Simulation summary

compound & case & functional & minimum N-W distance between adsorbate N and surface W [Å] & largest-magnitude change in C-N bond length on adsorption (signed) [Å] \\
\hline
HNMe2 adsorbed on bare W(110) & coverage 0.88 per nm², intact & r²SCAN+rVV10 & 2.31 & 0.026 \\